First-principles data

When a pair of neutral H and K atoms in vacuum (collision treated classically, repulsive wall only, lowest state found, as a function of relative translational energy) is calculated with scalar-relativistic ωB97M-V (remark: not checked against measurements), the momentum-transfer cross section (at 100 eV) is 0.831 Å², the momentum-transfer cross section (at 300 eV) is 0.343 Å², the momentum-transfer cross section (at 1000 eV) is 0.0967 Å² and the momentum-transfer cross section (at 3000 eV) is 0.0251 Å². When a pair of neutral Fe and Co atoms in vacuum (collision treated classically, repulsive wall only, lowest state found, as a function of relative translational energy) is calculated with scalar-relativistic LDA (remark: not checked against measurements), the momentum-transfer cross section (at 100 eV) is 2.91 Å², the momentum-transfer cross section (at 300 eV) is 1.87 Å², the momentum-transfer cross section (at 1000 eV) is 1.03 Å² and the momentum-transfer cross section (at 3000 eV) is 0.549 Å².